formula	case	method	remark	potential energy gained by the system at time 0.4 fs [eV]	potential energy gained by the system at time 2.2 fs [eV]	potential energy gained by the system at time 4.1 fs [eV]	potential energy gained by the system at time 6 fs [eV]	potential energy gained by the system at time 8.1 fs [eV]	potential energy gained by the system at time 10.7 fs [eV]
bare monoclinic HfO2(-111)	one impact of a neutral 25 eV He atom, incident along the normal, on a line that passes 0.80 Å from O 1.2 Å below the top and 1.59 Å from Hf 1.2 Å below the top, slab at 0 K, depths below the host's highest atom, negative above it	r²SCAN molecular dynamics	the total energy wasn't well conserved; one trajectory, not a mean	0.00	0.03	0.34	2.39	9.32	8.31